DFT results

HSE run on Ca-Ga-Al compound Ca2GaAl2 (C2/m), Li_Ga center, substituted fraction x = 1/6 finished: energy of substitution = 1.25 eV
SevenNet-l3i5 (machine-learned potential) run on barium iron nitride (Ba3FeN3) (P63/m), S_N center, substituted fraction x = 1/12 finished: energy of substitution = -1.47 eV
GGA-PBEsol run on ordered Ge3.5Si3.5C (P1), N_C center (next to 4 Si), substituted fraction x = 1/4 finished: energy of substitution = -1.64 eV
HSE run on SrPd2SnAs (Cmme), Pb substituting for As, 1 in 6 finished: energy of substitution = 0.68 eV
GGA-PBEsol run on AlB2-type niobium diboride, Au_Nb center, substituted fraction x = 1/8 (remark: doubtful: two programs disagree under PBEsol) finished: energy of substitution = 5.70 eV
GGA-PBEsol run on Sr-Zn-Sn compound Sr3Zn2Sn2 (C2/m), Ca_Sr center (12-fold site), substituted fraction x = 1/15 finished: energy of substitution = 0.14 eV
HSE run on zirconium monosulfide (P4/nmm), Na_Zr center, substituted fraction x = 1/16 (remark: doubtful: it includes the strain energy of another functional's geometry) finished: energy of substitution = 0.28 eV
r2SCAN+SOC run on strontium aluminum germanide (Sr3Al2Ge4) (C2/m), Tl_Al center, substituted fraction x = 1/6 (remark: doubtful: it includes the strain energy of another functional's geometry) finished: energy of substitution = 0.93 eV